VTa8 [I4/mmm] / r2SCAN / unit cell dimension a 9.819 Å / c 3.277 Å / mass per unit volume 15.75 g/cm³ / average nearest-neighbor distance ⟨dNN⟩ 2.800 Å / minimum interatomic distance 2.779 Å
Ga2Se2Te [I41md], Ag substituting for Ga, 1 in 12 / r2SCAN (remark: doubtful: the moment doesn't fit the electron count, so bands are partly filled on this k-mesh) / total spin magnetic moment of the cell 0.672 μ_B / largest on-site spin moment 0.313 μ_B
AgC2N2H4S [P-1], P substituting for N (2-fold site), 1 in 12 / rev-vdW-DF2 / computed largest eigenvalue gap in the neighborhood of the Fermi level 2.352 eV / computed occupied-unoccupied gap 2.352 eV
AuNa5Br2Cl2 [C2/m] / PBEsol / hole effective mass (harmonic mean over directions) 1.234 m₀ / alloy formation enthalpy from the C2/m parent compounds Na5AuCl4 and Na5AuBr4 3.008 meV/atom
Al3Cu2Ta3 [P3m1] / PBEsol / lowest Γ-point phonon frequency excluding acoustic modes (imaginary reported as negative) 89.19 cm-1
TlMgCsTe2 [C2/m] / PET-MAD-S 1.6+D3(BJ) (machine-learned potential) / enthalpy of formation -0.98 eV/atom
Ta2ZrN [P4/nmm] / r2SCAN+SOC / computed electronic band gap 0.00 eV
SnAuNiSb [P3m1], (11-20)-oriented surface, 10.3 Å film / r2SCAN / surface energy per unit area 0.83 J m⁻²